DFT results

We ran SCAN on TiVS2Te2 in P-6m2 (on the lattice of TiMoS2Te2) and found that its theoretical E_gap is 0.0 eV.
When cubic Ti₂NbZn in #225 is calculated with DFT-PBEsol, the theoretical E_gap is 0.0 eV.
We ran DFT-PBEsol on tetragonal TaVSn₂ in #107 and found that its theoretical E_gap is 0.0 eV.
We ran DFT (r2SCAN) on NiPdSi4 in P4/mmm and found that its theoretical E_gap is 0.0 eV.
We ran HSE12s on SrInClBr2 in P21/m and found that its theoretical E_gap is 3.6 eV.
When tetragonal FeSi₂ (iron disilicide) in #136 is calculated with PBE0, the theoretical E_gap is 1.9 eV. Measurements on FeSi2 (orthorhombic β, Cmce) find a band gap of 0.85 eV (298 K, direct).
When cubic Ba₂GaBiO₆ in #225 is calculated with B1WC, the theoretical E_gap is 0.5 eV.
When hexagonal Sc₃CuIn₃Si₂ in #189 is calculated with hybrid DFT (HSE06), the theoretical E_gap is 0.0 eV.